Computed values

Ta2N3 (001) (P-4m2, tetragonal) | DFT (r2SCAN) | surface energy γ 1.65 J m-2
Mo3W3Te8 (R-3, rhombohedral) | rev-vdW-DF2 | average volume per atom 25.6 Å^3/atom
Ti6C5H (C2/m, monoclinic), without spin polarization | DFT (r2SCAN) | E_form -0.98 eV atom⁻¹
In16PbSe7S16 (31-1) (C2, monoclinic) | DFT (r2SCAN) (remark: may be polar) | surface energy γ 0.36 J m-2
Pb2SbF7 (Cmc21) | DFT (r2SCAN) | average volume per atom 16.1 Å^3/atom
Ga3NiYCa (10-1) (Cm, monoclinic), without spin polarization | DFT (r2SCAN) | surface energy γ 0.80 J m-2
TaRbN2 (Pna21, orthorhombic) | DFT (r2SCAN) | modulus of rigidity 28 GPa | elastic modulus (E) 71 GPa
Sr2Zn3O5 (Immm) | hybrid DFT (HSE06) | theoretical E_gap 2.01 eV